We ran PBEsol on TaPtAl2 in Cmmm and found that its atomic volume is 15.3 A^3/atom.
When Te4VW in #160 is calculated with TM, the highest spin moment of any atom is 0.974 μB.